Simulation summary

| Formula | Symmetry | System | Method | Result |
|---|---|---|---|---|
| NbPt4Se8Te2 | P3m1 | +2.4% biaxial strain in the (0001) plane | r2SCAN+D3(BJ) | a-axis length 3.822 angstrom; c lattice constant 26.67 angstrom; density 8.664 g/cm3; mean nearest-neighbour distance 2.579 angstrom; minimum first-shell distance around Nb 2.650 angstrom; maximum first-shell Nb–neighbour separation r$_{max}$ 2.838 angstrom |
| Ca2Sn4BiSb3 | Pm | at 8 GPa | PBEsol | a-axis length 4.383 angstrom; unit-cell edge length b 4.426 angstrom; c lattice constant 12.56 angstrom; density 7.813 g/cm3; mean nearest-neighbour distance 3.116 angstrom; minimum first-shell distance around Bi 3.111 angstrom |
| Ta$_2$RuC | No. 194 | at 15 GPa | r2SCAN | a-axis length 3.005 angstrom; c lattice constant 13.37 angstrom; density 15.09 g/cm3; mean nearest-neighbour distance 2.287 angstrom; mean distance between the ruthenium site and the 12 closest atoms 2.856 angstrom |
| MnFeZrGe2 | I-4m2, No. 119 | - | PBEsol | a-axis length 3.747 angstrom; c lattice constant 10.57 angstrom; density 7.774 g/cm3; mean nearest-neighbour distance 2.468 angstrom; minimum first-shell distance around Mn 2.356 angstrom; maximum first-shell Mn–neighbour separation r$_{max}$ 2.649 angstrom |